Simulation summary

* IrCaSr$_3$O$_6$ (R$\bar{3}$c): r2SCAN root-mean-square displacement of oxygen along the c axis at 298 K 0.077 Å, O RMS displacement ⊥ c at 298 K 0.087 Å